First-principles data

## Ga4P2AsSb in I-42m
GFN1-xTB (tight binding) results
bulk modulus: 63 GPa

## InAuMg in F-43m
HSE06 results
bulk modulus: 69 GPa

## SnNb₂Ti in P4₂/mmc
MACE-MPA-0 (machine-learned potential) results
remark: doubtful: the cell is unstable against strain in DFT
bulk modulus: 138 GPa

## SnMg₂S₃ in P-3m1
LDA results
bulk modulus: 77 GPa

## Bi₂YNaO₆ in R3
SevenNet-0 (machine-learned potential) results
bulk modulus: 81 GPa

## Zn₄KSb₃ in P4/mmm
PBEsol results
bulk modulus: 28 GPa

## AlCuRu in Cmcm
HSE06 results
bulk modulus: 176 GPa

## Mg2Hg3S4Se in R3m
PET-OMAD-S (machine-learned potential) results
bulk modulus: 55 GPa

## BaAg2SiSe4 in I-42m
HISS results
bulk modulus: 45 GPa

## AlAg₂La₂ in Immm
r2SCAN results
bulk modulus: 63 GPa

## AuInBa₂As₂ in P-6m2
SevenNet-0 (machine-learned potential) results
bulk modulus: 33 GPa

## Pd9InSn2 in P-3m1
PBEsol results
bulk modulus: 178 GPa

## Sn2Pt2S3Se5 in Pm
r2SCAN+rVV10 results
bulk modulus: 35 GPa

## InAlSe3 in R32
PET-OMAD-S (machine-learned potential) results
bulk modulus: 72 GPa

## ZnInF₃ in Pm-3m
vdW-DF-cx results
bulk modulus: 96 GPa

## BTeF in P3m1
PET-MAD-S 1.6+D3(BJ) (machine-learned potential) results
bulk modulus: 33 GPa

## Sc₂SSeH₂ in P-3m1
PBEsol results
bulk modulus: 106 GPa

## AgPtSrGe₂ in I-4m2
r2SCAN results
bulk modulus: 84 GPa

## Hg₂Cd₂S₃Te in Pm
Stillinger-Weber (force field) results
bulk modulus: 58 GPa

## MgPd2Ag3 in P6/mmm
PET-OMat-S (machine-learned potential) results
bulk modulus: 90 GPa

## Ta5VCN5 in P3m1
SevenNet-0 (machine-learned potential) results
bulk modulus: 311 GPa

## Ag₂CuC₃N₃Se₂S in Cm
PBEsol results
bulk modulus: 36 GPa

## In₃ZnAl₂Pt₃Ba₃ in Cm
PBEsol results
bulk modulus: 57 GPa

## CuRuBa₂N in P4/mmm
MACE-MPA-0 (machine-learned potential) results
bulk modulus: 38 GPa